{"compound": "largely disordered MoY gate on a-ZrO2, with 2 O/nm² at the interface", "method": "r²SCAN", "remark": "a learned potential made the glass; this method failed its lab check", "gate electrode EWF [eV]": 3.285}
{"compound": "crystalline TiN on amorphous Al2O3", "method": "r²SCAN", "remark": "a learned potential made the glass; this method failed its lab check", "gate electrode EWF [eV]": 3.472}
{"compound": "AuCr on amorphous SiO2", "method": "r²SCAN", "remark": "a learned potential made the glass", "gate electrode EWF [eV]": 4.322, "work function Φ of the detached electrode [eV]": 4.628, "work per unit area to separate the interface without relaxation [J/m^2]": 0.242}
{"compound": "crystalline NbN on amorphous HfO2 with 7 O/nm² between them", "method": "r²SCAN", "remark": "a learned potential made the glass; this method failed its lab check", "gate electrode EWF [eV]": 5.186}
{"compound": "largely disordered CaTi gate on a-Al2O3, with 2 O/nm² at the interface", "method": "r²SCAN", "remark": "a learned potential made the glass; this method failed its lab check", "gate electrode EWF [eV]": 3.467}
{"compound": "Ag3In gate on a-SiO2", "method": "r²SCAN", "remark": "a learned potential made the glass", "gate electrode EWF [eV]": 3.805, "work function Φ of the detached electrode [eV]": 4.091, "work per unit area to separate the interface without relaxation [J/m^2]": 0.056}
{"compound": "cobalt gate on a-ZrO2", "method": "r²SCAN", "remark": "a learned potential made the glass; this method failed a lab check: effective work function on HfO₂", "gate electrode EWF [eV]": 4.368}
{"compound": "Al3Sb gate on a-HfSiO4", "method": "r²SCAN", "remark": "a learned potential made the glass; this method failed a lab check: effective work function on HfO₂", "gate electrode EWF [eV]": 3.849}